Simulation summary

| Crystal | Space group | System | Theory | Remark | Result |
|---|---|---|---|---|---|
| SnS$_2$ | P-3m1 | 1T polytype, in tension along [10-10], other stresses relaxed | r²SCAN+rVV10 | past the first instability in r2SCAN+rVV10 | strain energy (at 15% tensile strain) 138.3 meV/atom; strain energy (at 17.5% tensile strain) 173.8 meV/atom; strain energy (at 18.8% tensile strain) 191.3 meV/atom; strain energy (at 20% tensile strain) 208.3 meV/atom |
| hydroxyl-terminated wurtzite ZnO(0001) with bridging OH at a surface density of 5.6 nm⁻² | - | surface Zn atom (bonded to 3 O, and to Cl of the adsorbate; 1.4 Å below the adsorbate-free surface's top heavy atom; one of 2 alike) beside reacted HCl (split into Cl (on Zn) and H (on O)), coverage 0.92 per nm² | PBEsol ΔSCF on r²SCAN+rVV10 geometries | its lab check passed, but had no case like this; the slab has an unscreened polarization field; the slab's own field lowers the top's lines by roughly 0.2 eV against the substrate's; its calibration, in a metal, may not carry over; other products may be lower | core-level Zn 2p3/2 binding energy (from the vacuum level of the adsorbate-free surface, calibrated to one measured line) 1024.54 eV |
| non-crystalline In–Ga–Zn oxide with [In]:[Ga]:[Zn] = 2:1:3 | - | H atom (neighbours In at 1.78 Å (which has 4 O), Zn at 1.80 Å (3 O); nearest O at 2.48 and 2.57 Å) at an O vacancy holding one H (charge -1; as H on metal; the missing O was bonded to 2 In and 1 Ga; nearest metals In at 1.9 Å, Ga at 1.9 Å, In at 2.4 Å, Zn at 2.6 Å and Zn at 3.3 Å) | LAK on r²SCAN geometries | such values missed their lab check, which had only other elements; a learned potential made the glass; it may ionize in a larger cell; metals trap two of the electrons, and in HSE06 such forms are almost never as stable as charge +1 | quadrupole coupling C_Q of ²H 0.070 MHz; field-gradient asymmetry η 0.21 |
| fluorinated monoclinic ZrO2(-111), with 18.0 F per nm² | - | ligand transfer F* + AlCl2(CH3) → Cl* + AlFCl(CH3), which hands Cl to a top Zr atom (originally bonded to 5 F and 3 O), 1.33 nm² cell | transition-state theory on RPBE//r²SCAN+rVV10 | r2SCAN+rVV10 missed its lab check on barriers; a higher saddle may lie on the way; the barrier may be largely the molecule's release from another site; the products lie above the transition state; the starting site has a lower form; the surface is metastable, as it has a lower form | log10 of the rate of crossing the barrier in s⁻¹ (from the gas at 1 Torr, per free site, 350 °C) -3.1 |